Calculated properties

formula & symmetry & theory & remark & ratio of bulk to shear moduli (K/G) & longitudinal sound velocity [km s⁻¹] & shear wave velocity [km s⁻¹] & v_m [km s⁻¹] & θ_D [K] & κ_min [W m-1 K-1] \\
\hline
Y2Rh3Ir2B4 & Fmmm & DFT (r2SCAN) & metallic, and in good metals electrons carry most of the heat & 2.01 & 5.87 & 3.21 & 3.58 & 446 & 1.2 \\
La2MgZn3Ge4 & P-4m2, No. 115 & DFT (r2SCAN) & metallic, and in good metals electrons carry most of the heat & 2.19 & 4.24 & 2.26 & 2.52 & 274 & 0.65 \\